a Si dangling bond (backed by three Si) near the interface of HfO2 on Si(001), 0.7 Å into the Si from interface 2, the lower (001) face of Si against HfO2, total charge 0, reaction: Si-F + H2O → Si-OH + HF by r2SCAN+rVV10 (remark: one path at one site in one model; an end point may not be fully relaxed; the path dips below its end; not checked against measurements) => energy of the final state with respect to the neutral passivated site alone and a free H$_2$O molecule -0.73 eV
dangling bond on an As atom bonded to one Al, one Ga and one In, near the interface of Al₂O₃ with As-terminated In₀.₅Ga₀.₅As(001), 1.1 Å into the In0.5Ga0.5As from interface 1, the upper As-terminated (001) face of In0.5Ga0.5As against Al2O3, total charge 0, reaction: As-H + H2O → As-OH + H2 by HSE06 (remark: one path at one site in one model; an end point may not be fully relaxed; may include a change elsewhere in the stack; the path dips below its end; not checked against measurements) => energy of the final state with respect to the neutral passivated site alone and a free H$_2$O molecule 1.49 eV